Relaxed structures from a DFT study of SiCl4 adsorbed on Ni/Si-terminated NiSi(111) precovered with 1.9 Me-amd per nm²

They can include metastable forms and reference structures, such as a clean host or a free molecule. Learned potentials proposed many of the starting structures, and made any amorphous part.

A slab (C12Cl4H27N6Ni56Si65), relaxed in rev-vdW-DF2 with the first 68 atoms held:
170
Lattice="12.7812 0 0 -2.3901 12.0786 0 0 0 30" pbc="T T F"
Si 12.391 1.375 6
Si 5.402 4.395 6
Si 11.195 7.415 6
Si 4.207 10.434 6
Ni 7.761 0.351 6.214
Ni 0.773 3.371 6.214
Ni 6.566 6.391 6.214
Ni -0.422 9.41 6.214
Si 2.795 2.331 6.349
Si 8.588 5.351 6.349
Si 1.6 8.37 6.349
Si 7.393 11.39 6.349
Si 8.068 2.721 6.425
Si 1.08 5.741 6.425
Si 6.873 8.76 6.425
Si -0.115 11.78 6.425
Ni 10.09 1.681 6.56
Ni 3.102 4.701 6.56
Ni 8.895 7.721 6.56
Ni 1.907 10.74 6.56
Si 5.46 0.657 6.774
Si 11.253 3.677 6.774
Si 4.265 6.697 6.774
Si 10.058 9.716 6.774
Ni 4.741 2.824 7.511
Ni 10.534 5.844 7.511
Ni 3.546 8.863 7.511
Ni 9.339 11.883 7.511
Ni 1.213 1.257 7.78
Ni 7.007 4.277 7.78
Ni 0.018 7.296 7.78
Ni 5.811 10.316 7.78
Si 7.483 0.404 8.517
Si 0.494 3.424 8.517
Si 6.288 6.443 8.517
Si -0.701 9.463 8.517
Ni 8.646 2.4 8.731
Ni 1.658 5.42 8.731
Ni 7.451 8.439 8.731
Ni 0.463 11.459 8.731
Si 10.668 1.36 8.866
Si 3.16 1.75 8.942
Si 3.68 4.379 8.866
Si 8.953 4.77 8.942
Si 9.473 7.399 8.866
Si 1.965 7.789 8.942
Si 2.485 10.419 8.866
Si 7.758 10.809 8.942
Ni 5.182 0.71 9.077
Ni 10.975 3.73 9.077
Ni 3.987 6.749 9.077
Ni 9.78 9.769 9.077
Si 6.345 2.706 9.291
Si -0.643 5.725 9.291
Si 5.15 8.745 9.291
Si -1.838 11.765 9.291
Ni -0.167 1.853 10.028
Ni 5.627 4.873 10.028
Ni -1.362 7.892 10.028
Ni 4.432 10.912 10.028
Ni 9.087 0.286 10.296
Ni 2.099 3.305 10.296
Ni 7.892 6.325 10.296
Ni 0.903 9.345 10.296
Si 8.368 2.453 11.033
Si 1.38 5.472 11.033
Si 7.173 8.492 11.033
Si 0.185 11.512 11.033
Ni 3.745 1.452 11.245
Ni 8.327 10.482 11.214
Ni 9.498 4.46 11.254
Ni 2.512 7.479 11.271
Si 5.765 0.373 11.4
Si 11.501 3.379 11.405
Si 4.545 6.419 11.413
Si 9.824 6.835 11.434
Si 10.364 9.451 11.386
Si 11.002 0.78 11.506
Ni 6.026 2.736 11.543
Si 4.03 3.827 11.46
Ni -0.973 5.74 11.505
Si 2.848 9.841 11.454
Ni 4.868 8.782 11.591
Ni -2.122 11.81 11.605
Si 1.472 1.695 11.708
Si 6.037 10.792 11.794
Si 7.212 4.732 11.87
Si 0.216 7.76 11.87
Ni 7.712 0.903 12.525
Ni 0.629 3.909 12.608
Ni 6.485 6.933 12.609
Ni -0.483 9.954 12.593
Ni 8.735 8.383 12.807
Ni 1.788 11.43 12.814
Ni 9.983 2.364 12.948
Ni 2.913 5.343 12.862
Si 3.371 1.343 13.641
Si 9.253 4.435 13.627
Si 7.994 10.435 13.591
Ni 11.482 0.438 13.73
Ni 4.42 3.438 13.706
Si -0.333 5.641 13.708
Ni 10.352 6.502 13.653
Si 2.261 7.458 13.658
Ni 3.349 9.542 13.686
Ni 1.057 1.448 13.844
Si 6.418 2.372 13.847
Si 4.879 5.824 13.939
Si 10.677 8.864 13.909
Si 5.265 8.405 13.979
Ni 5.662 10.674 13.994
Si -1.823 11.321 14.003
Si 3.754 11.913 13.984
Si 11.987 2.733 14.071
Si 2.148 3.492 14.219
Ni 6.92 4.699 14.161
Si 8.138 6.684 14.23
Ni -0.047 7.85 14.194
Si 9.269 0.52 14.279
Si 1.171 9.791 14.253
N 12.086 3.304 15.86
H 8.676 8.909 15.887
H 10.125 2.582 15.982
N 1.615 3.874 15.953
N 7.847 6.995 15.998
N 0.882 10.154 16.013
H 2.093 11.859 15.972
H 3.643 4.31 16.189
N 7.07 4.835 16.162
N -0.224 8.139 16.164
H -1.116 6.265 16.34
H 7.365 2.791 16.482
C 0.395 3.732 16.523
C 10.822 3.165 16.599
C 8.108 8.298 16.603
C 0.179 9.249 16.745
C 1.388 11.364 16.654
H 10.356 4.151 16.781
C 2.722 4.37 16.787
C 7.384 5.964 16.758
H 7.17 8.838 16.825
H 2.965 0.004 16.866
H 5.731 3.35 16.856
C 6.798 3.627 16.925
C -0.962 7.162 16.954
H 2.575 5.428 17.063
H 10.818 7.532 17.242
Cl 9.804 11.855 17.364
H 8.706 8.213 17.524
H 10.958 2.635 17.551
H 1.932 11.136 17.584
H 2.863 3.762 17.694
H -0.416 6.879 17.871
H 7.087 3.7 17.985
C 0.271 4.035 17.995
C 7.25 6.197 18.243
C -0.097 9.551 18.195
H -0.747 4.327 18.268
H 0.944 4.843 18.297
H -0.29 10.621 18.342
Cl 6.611 11.635 18.263
H 6.787 7.176 18.424
H 0.534 3.14 18.587
H -0.966 8.996 18.562
H 6.628 5.436 18.721
H 8.235 6.207 18.74
H 0.772 9.282 18.819
Si 8.527 11.683 18.934
Cl 8.933 9.973 19.991
Cl 11.154 1.2 20.203

A slab (C12Cl4H27N6Ni56Si65), relaxed in rev-vdW-DF2 with the first 68 atoms held:
170
Lattice="12.7812 0 0 -2.3901 12.0786 0 0 0 30" pbc="T T F"
Si 12.391 1.375 6
Si 5.402 4.395 6
Si 11.195 7.415 6
Si 4.207 10.434 6
Ni 7.761 0.351 6.214
Ni 0.773 3.371 6.214
Ni 6.566 6.391 6.214
Ni -0.422 9.41 6.214
Si 2.795 2.331 6.349
Si 8.588 5.351 6.349
Si 1.6 8.37 6.349
Si 7.393 11.39 6.349
Si 8.068 2.721 6.425
Si 1.08 5.741 6.425
Si 6.873 8.76 6.425
Si -0.115 11.78 6.425
Ni 10.09 1.681 6.56
Ni 3.102 4.701 6.56
Ni 8.895 7.721 6.56
Ni 1.907 10.74 6.56
Si 5.46 0.657 6.774
Si 11.253 3.677 6.774
Si 4.265 6.697 6.774
Si 10.058 9.716 6.774
Ni 4.741 2.824 7.511
Ni 10.534 5.844 7.511
Ni 3.546 8.863 7.511
Ni 9.339 11.883 7.511
Ni 1.213 1.257 7.78
Ni 7.007 4.277 7.78
Ni 0.018 7.296 7.78
Ni 5.811 10.316 7.78
Si 7.483 0.404 8.517
Si 0.494 3.424 8.517
Si 6.288 6.443 8.517
Si -0.701 9.463 8.517
Ni 8.646 2.4 8.731
Ni 1.658 5.42 8.731
Ni 7.451 8.439 8.731
Ni 0.463 11.459 8.731
Si 10.668 1.36 8.866
Si 3.16 1.75 8.942
Si 3.68 4.379 8.866
Si 8.953 4.77 8.942
Si 9.473 7.399 8.866
Si 1.965 7.789 8.942
Si 2.485 10.419 8.866
Si 7.758 10.809 8.942
Ni 5.182 0.71 9.077
Ni 10.975 3.73 9.077
Ni 3.987 6.749 9.077
Ni 9.78 9.769 9.077
Si 6.345 2.706 9.291
Si -0.643 5.725 9.291
Si 5.15 8.745 9.291
Si -1.838 11.765 9.291
Ni -0.167 1.853 10.028
Ni 5.627 4.873 10.028
Ni -1.362 7.892 10.028
Ni 4.432 10.912 10.028
Ni 9.087 0.286 10.296
Ni 2.099 3.305 10.296
Ni 7.892 6.325 10.296
Ni 0.903 9.345 10.296
Si 8.368 2.453 11.033
Si 1.38 5.472 11.033
Si 7.173 8.492 11.033
Si 0.185 11.512 11.033
Ni 3.736 1.446 11.244
Ni 9.53 4.466 11.25
Ni 8.334 10.476 11.219
Ni 2.535 7.494 11.284
Si 5.75 0.375 11.403
Si 11.512 3.386 11.409
Si 4.531 6.408 11.414
Si 10.37 9.426 11.428
Si 2.875 9.829 11.426
Si 11.014 0.774 11.471
Si 4.036 3.804 11.456
Si 9.847 6.803 11.502
Ni 6.041 2.731 11.558
Ni -0.917 5.744 11.606
Ni 4.907 8.758 11.573
Ni -2.122 11.786 11.576
Si 1.46 1.698 11.732
Si 7.265 4.718 11.739
Si 0.239 7.77 11.766
Si 6.041 10.811 11.77
Ni 0.642 3.88 12.586
Ni 6.459 6.905 12.57
Ni -0.471 9.963 12.613
Ni 7.608 0.914 12.653
Ni 2.93 5.332 12.841
Ni 8.728 8.371 12.833
Ni 1.787 11.38 12.783
Ni 9.934 2.325 12.868
Si 3.395 1.331 13.639
Ni 3.468 9.342 13.605
Si 7.953 10.421 13.597
Ni 11.481 0.413 13.692
Ni 4.464 3.423 13.705
Si 9.199 4.407 13.656
Si 2.155 7.367 13.665
Ni 10.379 6.466 13.759
Ni 1.071 1.486 13.879
Si 6.479 2.446 13.883
Ni 6.857 4.641 13.875
Ni 5.625 10.783 13.943
Si 11.898 2.681 14.008
Si -0.164 5.565 14.023
Si 4.871 5.726 14.017
Ni -0.11 7.8 13.959
Si 5.7 8.562 13.974
Si 10.673 8.851 13.991
Si -1.798 11.343 13.973
Si 2.233 3.586 14.213
Si 8.095 6.642 14.229
Si 1.293 9.694 14.227
Si 3.54 11.61 14.178
Si 9.298 0.546 14.267
N 11.952 3.447 15.597
N 4.934 6.564 15.57
C 0.162 4.556 15.722
C 5.984 7.617 15.692
N 1.54 4.034 15.761
N 7.336 7.035 15.769
N 1.223 10.291 15.977
N 3.021 11.838 15.955
H 3.169 5.687 16.247
H 7.241 0.724 16.252
H 10.316 2.384 16.34
H -0.13 8.726 16.284
H 10.102 4.149 16.409
C 10.845 3.333 16.529
C 3.829 6.524 16.512
H 3.211 7.446 16.479
C 1.96 11.267 16.548
H 4.73 9.055 16.733
C 6.271 0.635 16.763
H 2.968 2.953 16.845
H -1.103 5.943 16.818
C 5.72 8.586 16.841
H 6.467 9.389 16.801
C 0.199 9.637 16.807
H 5.844 1.647 16.866
C -0.112 5.473 16.911
H 8.627 5.811 16.881
H 0.641 6.276 16.915
H -0.689 10.276 16.938
C 2.002 3.453 17.015
C 7.647 6.298 16.991
H 6.893 5.512 17.191
Cl 9.236 9.421 17.275
H 1.291 2.704 17.406
H 4.183 6.382 17.548
H 11.19 3.322 17.575
Cl 12.679 0.468 17.65
H 6.459 0.204 17.758
H 2.156 4.22 17.795
H 5.774 8.103 17.831
H 0.599 9.345 17.79
H -0.064 4.946 17.878
H 7.702 6.965 17.868
C 1.566 11.736 17.927
H 4.272 0.692 18.094
H 0.479 11.689 18.055
Si 9.115 11.082 18.435
Cl 7.19 11.75 18.525
H 2.024 11.112 18.713
Cl 9.76 10.64 20.325

A slab (C12Cl4H27N6Ni56Si65), relaxed in rev-vdW-DF2 with the first 68 atoms held:
170
Lattice="12.7812 0 0 -2.3901 12.0786 0 0 0 30" pbc="T T F"
Si 12.391 1.375 6
Si 5.402 4.395 6
Si 11.195 7.415 6
Si 4.207 10.434 6
Ni 7.761 0.351 6.214
Ni 0.773 3.371 6.214
Ni 6.566 6.391 6.214
Ni -0.422 9.41 6.214
Si 2.795 2.331 6.349
Si 8.588 5.351 6.349
Si 1.6 8.37 6.349
Si 7.393 11.39 6.349
Si 8.068 2.721 6.425
Si 1.08 5.741 6.425
Si 6.873 8.76 6.425
Si -0.115 11.78 6.425
Ni 10.09 1.681 6.56
Ni 3.102 4.701 6.56
Ni 8.895 7.721 6.56
Ni 1.907 10.74 6.56
Si 5.46 0.657 6.774
Si 11.253 3.677 6.774
Si 4.265 6.697 6.774
Si 10.058 9.716 6.774
Ni 4.741 2.824 7.511
Ni 10.534 5.844 7.511
Ni 3.546 8.863 7.511
Ni 9.339 11.883 7.511
Ni 1.213 1.257 7.78
Ni 7.007 4.277 7.78
Ni 0.018 7.296 7.78
Ni 5.811 10.316 7.78
Si 7.483 0.404 8.517
Si 0.494 3.424 8.517
Si 6.288 6.443 8.517
Si -0.701 9.463 8.517
Ni 8.646 2.4 8.731
Ni 1.658 5.42 8.731
Ni 7.451 8.439 8.731
Ni 0.463 11.459 8.731
Si 10.668 1.36 8.866
Si 3.16 1.75 8.942
Si 3.68 4.379 8.866
Si 8.953 4.77 8.942
Si 9.473 7.399 8.866
Si 1.965 7.789 8.942
Si 2.485 10.419 8.866
Si 7.758 10.809 8.942
Ni 5.182 0.71 9.077
Ni 10.975 3.73 9.077
Ni 3.987 6.749 9.077
Ni 9.78 9.769 9.077
Si 6.345 2.706 9.291
Si -0.643 5.725 9.291
Si 5.15 8.745 9.291
Si -1.838 11.765 9.291
Ni -0.167 1.853 10.028
Ni 5.627 4.873 10.028
Ni -1.362 7.892 10.028
Ni 4.432 10.912 10.028
Ni 9.087 0.286 10.296
Ni 2.099 3.305 10.296
Ni 7.892 6.325 10.296
Ni 0.903 9.345 10.296
Si 8.368 2.453 11.033
Si 1.38 5.472 11.033
Si 7.173 8.492 11.033
Si 0.185 11.512 11.033
Ni 3.747 1.451 11.243
Ni 8.328 10.482 11.215
Ni 9.497 4.461 11.256
Ni 2.513 7.478 11.271
Si 5.765 0.372 11.4
Si 11.502 3.38 11.405
Si 4.545 6.419 11.413
Si 9.825 6.834 11.433
Si 10.363 9.449 11.389
Si 11.001 0.782 11.507
Ni 6.027 2.736 11.543
Si 4.031 3.828 11.457
Ni -0.972 5.739 11.505
Si 2.849 9.84 11.454
Ni 4.87 8.781 11.591
Ni -2.123 11.809 11.605
Si 1.472 1.694 11.704
Si 6.037 10.791 11.794
Si 7.21 4.732 11.873
Si 0.215 7.76 11.869
Ni 7.712 0.902 12.522
Ni 0.63 3.909 12.61
Ni 6.483 6.934 12.612
Ni -0.485 9.954 12.593
Ni 8.737 8.382 12.81
Ni 1.789 11.429 12.814
Ni 9.984 2.367 12.949
Ni 2.912 5.342 12.863
Si 3.37 1.344 13.632
Si 9.25 4.435 13.629
Ni 10.358 6.501 13.649
Si 7.996 10.439 13.589
Ni 11.479 0.441 13.733
Ni 4.425 3.436 13.698
Si -0.33 5.639 13.712
Si 2.261 7.46 13.654
Ni 3.352 9.542 13.684
Ni 1.055 1.444 13.836
Si 6.428 2.37 13.847
Si 4.873 5.827 13.941
Si 10.675 8.865 13.923
Si 5.268 8.406 13.986
Ni 5.662 10.676 13.995
Si -1.832 11.318 14.004
Si 3.753 11.914 13.989
Si 11.989 2.735 14.072
Si 2.153 3.485 14.214
Ni 6.907 4.696 14.167
Si 8.143 6.672 14.223
Ni -0.049 7.85 14.19
Si 1.171 9.789 14.247
Si 9.266 0.524 14.275
H 8.301 8.993 15.839
N 12.1 3.29 15.869
H 1.736 12.041 15.896
H 10.1 2.675 15.957
N 1.639 3.813 15.964
N 7.921 6.948 16.003
N 0.938 10.117 16.022
H 3.68 4.192 16.195
N 7.016 4.834 16.171
N -0.161 8.099 16.171
H 11.347 6.453 16.278
H 5.947 3.055 16.405
C 0.423 3.661 16.541
C 10.837 3.162 16.611
C 8.235 8.23 16.627
C 1.473 11.31 16.671
C 2.771 4.22 16.814
C 7.506 5.899 16.764
C 0.35 9.148 16.775
H 10.434 4.154 16.885
C 6.613 3.7 16.993
C -0.837 7.078 16.959
H 2.651 5.254 17.18
H 9.2 8.215 17.164
H 7.482 3.083 17.294
H 7.437 8.539 17.32
H 2.386 11.094 17.253
H 0.722 11.777 17.329
H 10.949 2.546 17.514
H -0.111 6.427 17.476
Cl 10.328 12.057 17.491
H 2.918 3.537 17.665
H 11.261 7.507 17.713
H 6.073 4.011 17.904
C 0.324 3.862 18.033
Cl 7.081 11.555 17.958
H -0.677 4.179 18.339
C 7.65 5.983 18.264
C 0.336 9.326 18.272
H 1.039 4.607 18.394
H 0.544 2.911 18.55
H 8.369 6.755 18.559
H 1.319 9.668 18.624
H -0.401 10.089 18.567
H 7.986 5.021 18.672
H 6.685 6.224 18.741
H 0.09 8.395 18.79
Si 8.885 11.675 18.875
Cl 9.311 9.918 19.842
Cl 11.24 1.101 20.27

A slab (C12Cl4H27N6Ni56Si65), relaxed in rev-vdW-DF2 with the first 68 atoms held:
170
Lattice="12.7812 0 0 -2.3901 12.0786 0 0 0 30" pbc="T T F"
Si 12.391 1.375 6
Si 5.402 4.395 6
Si 11.195 7.415 6
Si 4.207 10.434 6
Ni 7.761 0.351 6.214
Ni 0.773 3.371 6.214
Ni 6.566 6.391 6.214
Ni -0.422 9.41 6.214
Si 2.795 2.331 6.349
Si 8.588 5.351 6.349
Si 1.6 8.37 6.349
Si 7.393 11.39 6.349
Si 8.068 2.721 6.425
Si 1.08 5.741 6.425
Si 6.873 8.76 6.425
Si -0.115 11.78 6.425
Ni 10.09 1.681 6.56
Ni 3.102 4.701 6.56
Ni 8.895 7.721 6.56
Ni 1.907 10.74 6.56
Si 5.46 0.657 6.774
Si 11.253 3.677 6.774
Si 4.265 6.697 6.774
Si 10.058 9.716 6.774
Ni 4.741 2.824 7.511
Ni 10.534 5.844 7.511
Ni 3.546 8.863 7.511
Ni 9.339 11.883 7.511
Ni 1.213 1.257 7.78
Ni 7.007 4.277 7.78
Ni 0.018 7.296 7.78
Ni 5.811 10.316 7.78
Si 7.483 0.404 8.517
Si 0.494 3.424 8.517
Si 6.288 6.443 8.517
Si -0.701 9.463 8.517
Ni 8.646 2.4 8.731
Ni 1.658 5.42 8.731
Ni 7.451 8.439 8.731
Ni 0.463 11.459 8.731
Si 10.668 1.36 8.866
Si 3.16 1.75 8.942
Si 3.68 4.379 8.866
Si 8.953 4.77 8.942
Si 9.473 7.399 8.866
Si 1.965 7.789 8.942
Si 2.485 10.419 8.866
Si 7.758 10.809 8.942
Ni 5.182 0.71 9.077
Ni 10.975 3.73 9.077
Ni 3.987 6.749 9.077
Ni 9.78 9.769 9.077
Si 6.345 2.706 9.291
Si -0.643 5.725 9.291
Si 5.15 8.745 9.291
Si -1.838 11.765 9.291
Ni -0.167 1.853 10.028
Ni 5.627 4.873 10.028
Ni -1.362 7.892 10.028
Ni 4.432 10.912 10.028
Ni 9.087 0.286 10.296
Ni 2.099 3.305 10.296
Ni 7.892 6.325 10.296
Ni 0.903 9.345 10.296
Si 8.368 2.453 11.033
Si 1.38 5.472 11.033
Si 7.173 8.492 11.033
Si 0.185 11.512 11.033
Ni 3.736 1.42 11.214
Ni 9.534 4.471 11.239
Ni 2.511 7.485 11.262
Ni 8.336 10.512 11.288
Si 5.785 0.384 11.408
Si 11.047 0.79 11.397
Si 11.555 3.402 11.408
Si 4.51 6.408 11.41
Si 9.836 6.828 11.447
Si 10.371 9.442 11.402
Si 4.02 3.797 11.479
Ni -0.951 5.746 11.531
Si 2.865 9.825 11.465
Ni 6.058 2.741 11.579
Ni 4.885 8.755 11.586
Ni -2.093 11.796 11.582
Si 7.259 4.72 11.729
Si 1.442 1.749 11.796
Si 6.03 10.791 11.765
Si 0.225 7.769 11.894
Ni 7.718 0.92 12.598
Ni 6.436 6.897 12.581
Ni -0.474 9.974 12.629
Ni 0.603 3.935 12.727
Ni 9.96 2.344 12.769
Ni 8.703 8.356 12.812
Ni 1.795 11.409 12.813
Ni 2.93 5.346 12.879
Ni 11.543 0.344 13.57
Si 3.377 1.354 13.592
Si 9.201 4.38 13.629
Si 2.28 7.46 13.645
Ni 4.489 3.447 13.697
Ni 10.273 6.478 13.685
Ni 3.502 9.502 13.69
Si 7.967 10.405 13.666
Si -0.402 5.653 13.791
Ni 6.866 4.523 13.872
Si 10.631 8.889 13.911
Ni 1.028 1.617 13.977
Si 6.386 2.302 13.98
Si 4.906 5.714 14.014
Si 5.68 8.588 14.009
Ni 5.717 10.833 13.969
Si -1.662 11.441 13.978
Si 3.736 11.892 13.966
Si 11.743 2.587 14.119
Si 9.416 0.687 14.238
Si 8.037 6.608 14.211
Ni -0.085 7.884 14.198
Si 2.304 3.516 14.289
Si 1.284 9.728 14.251
N 4.959 6.513 15.59
C 5.979 7.595 15.716
N 7.344 7.043 15.763
N 11.213 2.833 15.895
N 9.37 1.331 15.968
N 1.137 10.033 16.037
H 2.067 11.907 15.983
H 0.254 3.825 16.165
N -0.24 8.191 16.172
H 3.27 5.516 16.303
H 11.032 6.76 16.257
H 5.588 11.893 16.32
H 3.149 7.286 16.438
C 10.14 2.301 16.506
C 3.85 6.427 16.523
C -0.714 3.733 16.68
C 1.895 11.091 16.698
C 8.334 0.728 16.821
H 11.624 4.736 16.756
H 8.676 5.822 16.822
H 4.745 9.015 16.803
C 0.402 9.164 16.78
H 7.462 1.395 16.944
C 5.725 8.524 16.9
H 6.498 9.307 16.899
C 7.724 6.35 16.989
C -1.163 7.375 16.953
H 2.879 10.736 17.054
H 6.966 5.597 17.282
Cl 4.524 2.695 17.435
H 10.906 7.99 17.531
H 1.336 11.511 17.543
H 4.199 6.36 17.567
H -0.629 6.702 17.649
Cl 1.533 1.216 17.73
H -0.52 3.333 17.683
H 8.733 0.45 17.808
H 7.87 7.051 17.83
C 9.765 2.816 17.874
H 5.759 7.999 17.869
H 8.678 2.792 18.01
H 10.099 3.849 18.012
C 0.36 9.354 18.275
H -0.276 10.213 18.544
Si 2.922 2.392 18.645
H 10.216 2.205 18.674
H 1.366 9.555 18.667
H -0.034 8.468 18.782
Cl 2.076 4.191 19.124
Cl 3.533 1.467 20.366

A slab (C12Cl4H27N6Ni56Si65), relaxed in rev-vdW-DF2 with the first 68 atoms held:
170
Lattice="12.7812 0 0 -2.3901 12.0786 0 0 0 30" pbc="T T F"
Si 12.391 1.375 6
Si 5.402 4.395 6
Si 11.196 7.415 6
Si 4.207 10.434 6
Ni 7.761 0.351 6.214
Ni 0.773 3.371 6.214
Ni 6.566 6.391 6.214
Ni -0.422 9.41 6.214
Si 2.795 2.331 6.349
Si 8.588 5.351 6.349
Si 1.6 8.37 6.349
Si 7.393 11.39 6.349
Si 8.068 2.721 6.425
Si 1.08 5.741 6.425
Si 6.873 8.76 6.425
Si -0.115 11.78 6.425
Ni 10.09 1.681 6.56
Ni 3.102 4.701 6.56
Ni 8.895 7.72 6.56
Ni 1.907 10.74 6.56
Si 5.46 0.657 6.774
Si 11.253 3.677 6.774
Si 4.265 6.697 6.774
Si 10.058 9.716 6.774
Ni 4.741 2.824 7.511
Ni 10.534 5.844 7.511
Ni 3.546 8.863 7.511
Ni 9.339 11.883 7.511
Ni 1.213 1.257 7.78
Ni 7.006 4.277 7.78
Ni 0.018 7.296 7.78
Ni 5.811 10.316 7.78
Si 7.483 0.404 8.517
Si 0.494 3.424 8.517
Si 6.288 6.444 8.517
Si -0.7 9.463 8.517
Ni 8.646 2.4 8.731
Ni 1.658 5.42 8.731
Ni 7.451 8.439 8.731
Ni 0.463 11.459 8.731
Si 10.668 1.36 8.866
Si 3.16 1.75 8.942
Si 3.68 4.38 8.866
Si 8.953 4.77 8.942
Si 9.473 7.399 8.866
Si 1.965 7.789 8.942
Si 2.485 10.419 8.866
Si 7.758 10.809 8.942
Ni 5.182 0.71 9.077
Ni 10.975 3.73 9.077
Ni 3.987 6.749 9.077
Ni 9.78 9.769 9.077
Si 6.345 2.706 9.291
Si -0.643 5.725 9.291
Si 5.15 8.745 9.291
Si -1.838 11.765 9.291
Ni -0.166 1.853 10.028
Ni 5.627 4.873 10.028
Ni -1.362 7.892 10.028
Ni 4.432 10.912 10.028
Ni 9.087 0.286 10.296
Ni 2.099 3.306 10.296
Ni 7.892 6.325 10.296
Ni 0.904 9.345 10.296
Si 8.368 2.453 11.033
Si 1.38 5.472 11.033
Si 7.173 8.492 11.033
Si 0.185 11.512 11.033
Ni 3.737 1.447 11.245
Ni 8.334 10.476 11.22
Ni 9.53 4.466 11.25
Ni 2.535 7.494 11.284
Si 5.75 0.374 11.403
Si 11.512 3.385 11.409
Si 4.531 6.408 11.414
Si 10.37 9.426 11.428
Si 2.876 9.828 11.426
Si 11.014 0.773 11.471
Si 4.037 3.804 11.456
Si 9.847 6.803 11.502
Ni 6.042 2.73 11.558
Ni -0.917 5.743 11.606
Ni 4.907 8.757 11.573
Ni -2.122 11.786 11.577
Si 1.46 1.698 11.732
Si 7.265 4.718 11.739
Si 0.24 7.77 11.765
Si 6.042 10.811 11.77
Ni 0.642 3.879 12.585
Ni 6.459 6.904 12.57
Ni -0.471 9.963 12.612
Ni 7.609 0.913 12.652
Ni 2.929 5.331 12.841
Ni 8.727 8.37 12.834
Ni 1.786 11.378 12.783
Ni 9.934 2.324 12.868
Si 3.396 1.329 13.639
Ni 3.468 9.34 13.605
Si 7.952 10.42 13.598
Ni 11.48 0.411 13.691
Ni 4.464 3.421 13.704
Si 9.199 4.406 13.656
Si 2.155 7.365 13.665
Ni 10.379 6.464 13.759
Ni 1.071 1.484 13.878
Si 6.478 2.444 13.884
Ni 6.857 4.639 13.875
Ni 5.624 10.782 13.943
Si 11.899 2.679 14.006
Si -0.163 5.562 14.023
Si 4.871 5.724 14.016
Ni -0.111 7.797 13.957
Si 5.699 8.561 13.975
Si 10.673 8.85 13.99
Si -1.799 11.341 13.974
Si 2.234 3.583 14.212
Si 8.095 6.641 14.229
Si 1.292 9.691 14.225
Si 3.537 11.607 14.181
Si 9.297 0.545 14.267
N 11.953 3.444 15.596
N 4.934 6.561 15.569
C 0.163 4.553 15.722
C 5.983 7.615 15.692
N 1.542 4.032 15.761
N 7.335 7.033 15.769
N 1.221 10.282 15.977
N 3.017 11.832 15.957
H 3.169 5.681 16.247
H 7.233 0.726 16.253
H 10.323 2.374 16.341
H -0.129 8.713 16.278
H 10.105 4.138 16.417
C 10.85 3.323 16.531
C 3.829 6.52 16.511
H 3.209 7.44 16.478
C 1.958 11.256 16.551
H 4.727 9.049 16.734
C 6.265 0.63 16.767
H 2.969 2.946 16.842
H -1.103 5.937 16.82
C 5.718 8.582 16.842
H 6.464 9.386 16.802
C 0.201 9.622 16.806
H 5.834 1.64 16.875
C -0.111 5.468 16.912
H 8.625 5.805 16.879
H 0.641 6.271 16.917
H -0.688 10.259 16.942
C 2.001 3.444 17.013
C 7.646 6.295 16.991
H 6.891 5.51 17.192
Cl 9.229 9.424 17.269
H 1.29 2.692 17.398
H 4.183 6.378 17.547
H 11.199 3.309 17.576
Cl -0.092 0.46 17.682
H 6.458 0.197 17.759
H 2.153 4.208 17.797
H 5.773 8.098 17.832
H 0.604 9.325 17.786
H -0.063 4.94 17.878
H 7.704 6.962 17.867
C 1.568 11.717 17.934
H 4.271 0.673 18.105
H 0.482 11.665 18.066
Si 9.101 11.078 18.438
Cl 7.179 11.759 18.502
H 2.03 11.089 18.714
Cl 9.711 10.618 20.335
